* KB3S5 (P1): r2SCAN-L (remark: doubtful) hole effective mass (harmonic mean over directions) 5.438 mₑ
* ZnAl4P4S (R3m): rev-vdW-DF2 hole effective mass (harmonic mean over directions) 0.447 mₑ
* C14H12Cl6Si2 (P-1), +1% biaxial strain in the (001) plane: r2SCAN+D3(BJ) (remark: doubtful) hole effective mass (harmonic mean over directions) 5.190 mₑ
* Cd3Hg2S5 (Imm2): DFT (LDA) hole effective mass (harmonic mean over directions) 0.158 mₑ
* Li6MoO6 (R-3): MS-PBEl hole effective mass (harmonic mean over directions) 2.448 mₑ
* Ba3ZnAs2O (P4/mmm): optB88-vdW hole effective mass (harmonic mean over directions) 0.285 mₑ
* Hg2PbSiP4 (I-4): MS2 (remark: doubtful: the gap is so narrow that the bands may be inverted) hole effective mass (harmonic mean over directions) 0.058 mₑ
* CS2 (Pbcn): optB88-vdW hole effective mass (harmonic mean over directions) 1.041 mₑ
* C5Cl3BrOS (P21/c): DFT (LDA) (remark: doubtful) hole effective mass (harmonic mean over directions) 5.573 mₑ
* CaInAlSe4 (I-4), +2% biaxial strain in the (100) plane, other dimensions held: GLLB-SC (remark: doubtful) hole effective mass (harmonic mean over directions) 1.675 mₑ
* C18H4Cl4N4S4 (P-1), at 2 GPa: r2SCAN+D3(BJ) (remark: doubtful: the cell isn't fully relaxed) hole effective mass (harmonic mean over directions) 0.959 mₑ
* Pb2CdS2Se (C2/m): r2SCAN+SOC hole effective mass (harmonic mean over directions) 0.225 mₑ
* Li10Zn4O9 (P42/nmc), +1% biaxial strain in the (001) plane: DFT-r2SCAN hole effective mass (harmonic mean over directions) 1.863 mₑ, ΔE vs. the undeformed cell 1.144 meV/atom, ⟨σ∥⟩ (tension positive) 1.932 GPa
* MgCdZn2S4 (I-42m): SCAN+rVV10 hole effective mass (harmonic mean over directions) 0.475 mₑ
* Cu2SiSe3 (Cc): LDA+U hole effective mass (harmonic mean over directions) 0.212 mₑ
* AuAsTe (C2/c): DFT-r2SCAN hole effective mass (harmonic mean over directions) 0.237 mₑ